According to r²SCAN, SnSr2 (Pnma) has a magnetization M of 0.00 Bohr magnetons per atom.